DFT results

Calculations on Ca2SrSb2 (P-3m1, trigonal) with diffusion Monte Carlo on cohesion (with LDA's fixed nodes, against r²SCAN+rVV10) yield a correction by diffusion Monte Carlo to the cohesive energy of -0.33 eV per atom. Calculations on BeNaAsO4 (I-4, tetragonal) with diffusion Monte Carlo on cohesion (with LDA's fixed nodes, against r²SCAN+rVV10) yield a correction by diffusion Monte Carlo to the cohesive energy of -0.10 eV per atom. Calculations on Y2OS2 (C2/m, monoclinic) with diffusion Monte Carlo on cohesion (with LDA's fixed nodes, against r²SCAN) yield a correction by diffusion Monte Carlo to the cohesive energy of 0.10 eV per atom. Calculations on Mg3Cs2Te4 (Ibam, orthorhombic) with diffusion Monte Carlo on cohesion (with LDA's fixed nodes, against r²SCAN+rVV10) yield a correction by diffusion Monte Carlo to the cohesive energy of -0.10 eV per atom.